CdCu2ZnO4 (Pmm2)
functional: GGA-PBEsol
total magnetic moment per atom: 0.2 μ_B/atom

Ni$_{6}$PtFe (#123), +1% (110) biaxial strain
functional: GGA-PBEsol
total magnetic moment per atom: 0.9 μ_B/atom

CrTi4NbN6 (P-3m1)
functional: GGA-PBEsol
total magnetic moment per atom: 0.2 μ_B/atom

ReTiSe$_{4}$ (#187)
functional: vdW-DF-cx
total magnetic moment per atom: 0.0 μ_B/atom